V3Cu2 [I4/mmm], (001) surface, 6.9 Å film
functional: hybrid DFT (HSE06)
calculated band gap: 0.0 eV

Sr2Ag2In [P4/mbm, No. 127]
functional: DFT (r2SCAN)
density of states within about 0.2 eV of the Fermi level: 0.535 states/eV per atom

Pb2STe [C2/m, No. 12]
functional: PET-MAD-S 1.6 (machine-learned potential)
volume: 31 Å³/atom

AgSbS [Pnma, No. 62], substitutional nitrogen on the sulfur site (N_S), 1 out of 8
functional: DFT (r2SCAN)
lattice constant a: 12.25 Å
lattice constant b: 4.216 Å
lattice constant c: 6.072 Å
mean distance from the doped site to its 4 nearest neighbours: 2.146 Å
change in volume per atom: -3.796 %

Ba3Ga2Si4 [C2/m, No. 12], (001) slab, 8.8 Å thick film
functional: DFT (r2SCAN)
density of states within about 0.2 eV of the Fermi level: 0.254 states/eV per atom

barium bismuth oxide (BaBiO3) [R3, No. 146]
functional: TPSSh
calculated widest gap near the Fermi level: 2.693 eV
calculated gap between filled and empty levels: 2.693 eV

K2CoSnO4 [I-4, No. 82], neutral tin vacancy defect (Vac_Sn), periodic cell with 32 atoms
functional: DFT (r2SCAN)
mean outward shift of the defect site's first shell of neighbours: 0.269 Å
largest shift of a host atom: 0.483 Å

Mg2Ga [R32, No. 155], neutral magnesium vacancy defect (Vac_Mg) (next to 6 Ga and 6 Mg), periodic cell with 24 atoms
functional: DFT (LDA)
density of states within about 0.4 eV of the Fermi level: 0.385 states/eV per atom